DFT results

| formula | symmetry | system | method | remark | result |
|---|---|---|---|---|---|
| pristine TiN(100) | - | tricarbonyl(2,3-dimethylbutadiene)ruthenium adsorbed on a full inhibitor layer of ethanol (bound by EtOH → C2H5O* + ½ H2; 6.7 per nm²), 1.78 nm² surface unit cell | transition-state theory on optB88-vdW//r2SCAN+rVV10 | not checked against measurements; with estimated vibrations | log10 of the molecular desorption rate constant in s⁻¹ at 150 °C 12.8 |
| clean Si0.5Ge0.5(001)-2×1 | - | band of the antisymmetric deformation of GeH3 bonded to Si (2 modes per cell) at the reacting site after the step GeH4(g) → GeH3* + H* (at the two atoms of one dimer (bare Si and bare Si)), 2.5 nm² supercell | DFT-PBEsol | the product may have lower forms | intensity-weighted centroid of the harmonic frequencies 842 cm-1 |
| CoSi2 | Fm-3m | free-standing 1.24 nm thick (100) film, 9 atomic layers, both faces Si-terminated, with 7.1 N atoms/nm² adsorbed in an ordered layer on the top face | DFT-r2SCAN | - | relaxed interlayer distance between layers 1 and 2 from the top 1.138 angstrom; relaxed interlayer distance between layers 2 and 3 from the top 1.435 angstrom; relaxed interlayer distance between layers 3 and 4 from the top 1.299 angstrom |
| a-InGaZnO (In:Ga:Zn = 1:1:2) | - | O atom (bonded to 1 In and 3 Zn; 3.04 Å from the defect) at an O vacancy holding two H (charge +2; as one H on metal and a hydroxyl; the missing O was bonded to 2 In and 2 Zn; nearest metals Zn at 1.8 Å, In at 2.1 Å, In at 2.4 Å, Zn at 3.0 Å and Ga at 3.4 Å) | LAK on r2SCAN geometries | such values missed their lab check; a learned potential made the glass; the sign means little, as η is near 1 | ¹⁷O QCC (C_Q) 1.26 MHz |
| gas-phase ion-pair dissociation e⁻ + GaBr3(C2H4) → GaBr2(C2H4)⁺ + Br⁻ + e⁻ | - | - | CCSD(T)//ωB97X-D3(BJ) | not checked against measurements | thermodynamic threshold energy at 0 K 7.19 eV |
| wurtzite GaN with 16.7% Ca and 16.7% Hf on the cation sublattice | - | (0001) layer biaxially strained by -2%, one Ga32Ca8Hf8N48 quasirandom cell, no configurational averaging | DFT (LDA) | the same calculation in r2SCAN+rVV10 missed its lab check | ε∞ (E ⊥ c) 6.20; ion-clamped dielectric constant parallel to c 6.38 |
| zircon-type hafnium silicate | - | Si_Hf, charge +1, spin 1/2, about C1 symmetry, nucleus: Si with 4 O at 1.57 to 1.67 Å, 1.67 Å from the atom with the most spin | DFT-HSE06 | a lower, rearranged state exists | Voronoi spin population of the atom -0.015 electrons; s-projected spin magnetization within the atom's PAW sphere -0.004 electrons; p-orbital spin population in the atom's PAW sphere -0.010 electrons; integrated d spin density inside the atomic PAW sphere -0.005 electrons |
| hexagonal lanthanum oxide | P-3m1, #164 | C_O, substitutional site 1a, first coordination shell 6 × La and 6 × O, average site-to-neighbour distance 2.94 Å | DFT-r2SCAN | - | shortest C–La bond length, q = -1 2.72 angstrom; C off-site displacement, q = -1 0.00 angstrom; shortest C–La bond length, q = -2 2.67 angstrom; C off-site displacement, q = -2 0.00 angstrom |
| zinc blende AlN with Mg on 16.7% of the cation sites and Ti on 16.7% of the cation sites | - | stress-free, one quasi-random Al32Mg8Ti8N48 cell | HSE06 on r2SCAN+rVV10 geometries | not checked against measurements | VBO vs. wurtzite phase, anion-site alignment -0.33 eV; conduction-band offset relative to the wurtzite phase, aligned at the anions -0.12 eV |
| clean Ru(0001) surface | - | reaction MoO2Cl2 → MoO2Cl* + Cl* at a full inhibitor layer of acetic acid (bound by AcOH → C2H3O2* + ½ H2; 7.6 per nm²), less one molecule per cell,, cell footprint 1.57 nm², gas pressure set to 10 Pa | transition-state theory on r2SCAN+rVV10 | not checked against measurements; from a constrained structure, not a true saddle; the adsorbed precursor is ionized, so this holds only at about one per cell; the product can fall back, so it assumes a further step that takes 1 s; the top may be a constrained point on the way into the layer; with estimated vibrations | log10 of the net rate per site in s⁻¹ at 250 °C, for this reaction in the absence of competing ones -5.7; log10 of the net rate per site in s⁻¹ at 400 °C, for this reaction in the absence of competing ones -7.5; log10 of the net rate per site in s⁻¹ at 550 °C, for this reaction in the absence of competing ones -8.5 |
| Al2Sc | Fd-3m | Sc vacancy | DFT-r2SCAN | - | ΔV_rel, 192-site supercell -1.2 Å³; separation between the vacancy center and the closest scandium atom 3.16 angstrom |
| aqueous conversion of [NbO(C2H3O2)(OH)2(H2O)] (distorted octahedral, singlet, ligand bound by 2 carboxyl O) to [NbO(C2H3O2)(OH)2] (square pyramidal, singlet, ligand bound by 2 carboxyl O) | - | balanced by liquid water; ligand, in any protonation state: acetate | LC-ωPBE-D3(BJ)/SMD//B3LYP-D4 with no outer waters | not checked against measurements | standard free energy change ΔG° at 25 °C 8.1 kJ/mol |
| bare Co(0001) surface | - | ordered monolayer of the sulfonic acid C8H18O3S (R-SO3H → RSO3* + ½ H2, R = octyl), 1-molecule cell, 3.81 molecules/nm² | BEEF-vdW on rev-vdW-DF2 geometries | not checked against measurements; uncertain by about 0.2 μB | Δμ_spin of the ferromagnetic slab (coated − uncoated) 0.1 μB per molecule |
| bixbyite indium oxide | - | (O_i + H_i) complex, lowest-energy configuration for each charge state | DD-r2SCAN | not checked against measurements | relaxation volume ΔV_rel of the -1 charge state, Fermi energy at the valence band edge 11.5 Å³; trace of the relaxation volume tensor for q = -1, EF at the CBM 5.8 Å³; strain derivative of the defect formation energy, dE_f/dε, for biaxial tension in the (001) plane, q = -1, EF at the VBM -132 meV/%; lowest slope of formation energy vs. tensile strain among defect orientations, uniaxial stress along [110], charge -1, Fermi level at the valence band maximum -80 meV/%; formation energy change per unit tensile strain under [110] uniaxial stress, highest value over orientations, q = -1, EF at the valence band maximum -11 meV/% |
| non-crystalline SiBCN with 8 atom % H (represented by Si28B24N54C8H10) | - | one CH4 molecule, at one cell's bottleneck, in a ring of 5 Si, 3 B, 2 C and 6 N atoms, centred 1.58 Å from the nearest atom of the undisturbed glass, closest contact H to B 1.81 Å | r2SCAN on r2SCAN+rVV10 geometries | not checked against measurements; the glass is a bond-switching model; for the intact gas, which may also react with the glass | permeation energy barrier ΔE_perm (top of the easiest pathway through the glass, with the free gas as zero) 1.99 eV; migration energy Em (deepest site to the peak of the lowest-barrier path across the glass) 2.13 eV |
| CH3CHC(ads) → CH2CHC(ads) + H(ads) on the Rh(111) surface | - | - | harmonic transition-state theory on RPBE//rev-vdW-DF2 | - | log10(k1/s⁻¹), forward step, T = 200 °C 4.2; log10(k1/s⁻¹), forward step, T = 300 °C 5.6; log10(k1/s⁻¹), forward step, T = 400 °C 6.7; 300 °C reverse rate constant per site at unit coverages, log10(k/s⁻¹) 7.7 |
| one Cu atom on free-standing monolayer 1H-MoSe2 with a vacancy of one Mo and all its six Se neighbours | - | where it lands | r2SCAN+rVV10 | the spin state depends on the k-mesh | local magnetic moment on the Cu atom from Hirshfeld partitioning 0.01 Bohr magnetons; net magnetic moment (spin) 1 Bohr magnetons |
| gas-phase ligand-exchange reaction VOCl3 + Al(CH3)3 → VO(CH3)Cl2 + Al(CH3)2Cl | - | - | transition-state theory with Eckart tunneling on ωB97M-V//ωB97X-D3(BJ) | not checked against measurements; overstated, as the saddle lies below the reactants | log10 of the reaction efficiency k/k_coll at 100 °C in the high-pressure limit -2.7; log10 of the reaction efficiency k/k_coll at 200 °C in the high-pressure limit -3.4; log10 of the reaction efficiency k/k_coll at 300 °C in the high-pressure limit -3.9; log10 of the reaction efficiency k/k_coll at 400 °C in the high-pressure limit -4.2 |
| NiAl (nickel monoaluminide) | Pm-3m, #221 | free-standing (100) slab, 0.72 nm thick,, 5 atomic planes, Al termination on each side, ordered O adsorption on the top surface at 6.1 atoms nm⁻² | PBEsol on rescaled r2SCAN geometries | this method missed its lab check on elements' work functions | mean work function φ (upper and lower surfaces) 4.70 eV |
| aqueous conversion of [Mn(OH)4(H2O)2]⁻ (octahedral, quintet) to [Mn(OH)4(H2O)]⁻ (square pyramidal, quintet) | - | atom balance closed with H2O(liq) | LC-ωPBE-D3(BJ)/SMD//B3LYP-D4 with no outer waters | not checked against measurements; a structure keeps a stray imaginary mode | standard free energy change ΔG° at 25 °C -14.1 kJ/mol |
| amorphous silicon nitride with 20 at.% incorporated H (SiN:H, simulated as Si44N62H26) | - | reaction Si-H + CH3OH → Si-OCH3 + H2 of one molecule with one Si-H bond, single 1.47 Å bond chosen as typical, d(Si–H) = 1.47 Å and d(Si–N) = 1.69, 1.70, 1.71 Å at the attacked Si, leaving H coordinated to 1 Si | transition-state theory on r2SCAN+rVV10 | not checked against measurements; the glass is a bond-switching model; may be several orders of magnitude too high; no tunnelling or back reaction | common logarithm of the rate constant in s⁻¹ at T = 25 °C, given a molecule neighboring the bond -32.9; base-10 logarithm of the per-bond reaction rate in s⁻¹ under equilibrium with the gas phase (p = 1 bar, T = 25 °C) -32.9 |
| amorphous InGaZnO4 quenched at 270 K/ps | - | hydroxyl's O at interstitial H (charge -1; with two electrons trapped on metals) | LAK ΔSCF on r2SCAN geometries | a learned potential made the glass; some sites may ionize in a larger cell; some sites aren't minima in HSE06; most sites include a lasting rearrangement of the glass; most sites are probably less stable than at charge +1 | 1σ scatter in ΔEB(O 1s) over 32 sites 0.54 eV |
| AlBr2I(ads) → AlBr2(ads) + I(ads) on Al3Sc(111) with mixed Al/Sc termination | - | - | optB88-vdW//rev-vdW-DF2 | this method puts whole depositions too far uphill | energy change of the surface reaction, each species adsorbed on its own -0.13 eV |
| vacuum-separated Hf0.5Zr0.5O2 (100) slab containing 6 cation layers and constructed from the monoclinic structure (space group P21/c) | - | alternating Hf and Zr planes, 1 O replaced by NH per 27 Å² cell on each surface | HSE06 on r2SCAN+rVV10 geometries | this method missed its lab check; sensitive to the arrangement of H; the k-mesh can miss a band edge | ionisation potential from the bulk valence band maximum averaged over the two faces 7.03 eV |
| a-InGaZnO (In:Ga:Zn = 1:3:6) | - | In atom (bonded to 5 O; 3.12 Å from the defect) at an O vacancy holding two H (charge 0; as two H on metals; the missing O was bonded to 1 In, 1 Ga and 1 Zn; nearest metals Ga at 2.2 Å, Zn at 2.2 Å, In at 2.3 Å, Zn at 3.3 Å and Zn at 3.5 Å) | LAK on r2SCAN geometries | such values missed their lab check, which had only other elements; a learned potential made the glass | nuclear quadrupole interaction constant C_Q(¹¹⁵In) 271 MHz |
| a-InGaZnO (In:Ga:Zn = 4:1:1) | - | O atom (bonded to 2 In, 1 Ga and 1 Zn at 1.98 to 2.15 Å), quenched sample no. 4, free of defects | DFT-r2SCAN | such values missed their lab check; a learned potential made the glass | ¹⁷O QCC (C_Q) -2.81 MHz; electric field gradient asymmetry parameter 0.62 |
| the reaction tmeda* → CH3N(CH2)CH2CH2N(CH3)CH3* + H* on Al/Co-terminated CoAl(110) | - | tmeda: tetramethylethylenediamine | RPBE//rev-vdW-DF2 | not checked against measurements | energy change of the surface reaction, each species adsorbed on its own -0.19 eV |
| an interstitial O2 molecule in amorphous Ga-Zn oxide (Ga:Zn = 1:1) | - | at a site beside a void where it rests at charge 0 as a triplet O2 molecule, with O bonded to no metal, and O bonded to no metal | DFT-r2SCAN | a learned potential made the glass; not checked against measurements, and a related check on crystals missed; one site in one model | (0/2-) transition level below the conduction band 0.70 eV; (0/1-) acceptor level below the conduction band 0.86 eV; (1-/2-) double acceptor level below the conduction band 0.54 eV |
| gaseous BMe2(SiCl3) | - | - | PBE0-D3(BJ) | - | permanent electric dipole moment 2.81 D; E(HOMO) -8.06 eV; theoretical HOMO–LUMO gap 6.04 eV; zero-point vibrational energy 216.7 kJ/mol; standard-state entropy at 298 K 443 J/(mol K); wavenumber of the strongest IR-active mode in the harmonic approximation 583 cm-1 |
| oxidative attack of aqueous HO2⁻ on the Ge–Sn bond of the Ge(OH)3–SnH3 cluster model of GeSn | - | 1 M etchant, +3 explicit H2O, multi-step oxidation | ωB97M-V/SMD//B3LYP-D4 | this method missed its lab check | Gibbs free energy barrier at 25 °C (largest rise from the reactants or any preceding minimum) 58.8 kJ/mol; lg(k/s⁻¹) per bond from Eyring theory at 25 °C and c(etchant) = 1 mol/L 2.5; log_10 of the per-bond second-order Eyring rate constant (M⁻¹ s⁻¹) at 25 °C in the dilute limit 2.5 |
| a Se vacancy with added 2 F near the interface of amorphous HfO2 on monolayer WSe2 | - | 1.6 Å into the monolayer WSe2 from interface 1 | TASK | one site in one model; the same calculation in HSE06 missed its lab check | (0/-1) charge transition level above the VBM of monolayer WSe2 1.06 eV |
| solid Ir(C13H19)(cod) (C13H19 has SMILES C=C(C)[CH-]C1=CCC2CC1C2(C)C) | - | molecular solid, space group P21, 4 formula units in the primitive cell | rev-vdW-DF2 | this method missed its lab check on differences between like compounds; this functional's sublimation energies depend on the pseudopotentials | E_sub (no ZPE or thermal corrections) 125.7 kJ/mol; Δ_subH at 298 K (approximated by static Δ_subE − 2RT) 120.7 kJ/mol; negative of the intermolecular lattice energy 128.3 kJ/mol; ΔE_relax (isolated molecule, crystal geometry → optimized geometry) -2.6 kJ/mol |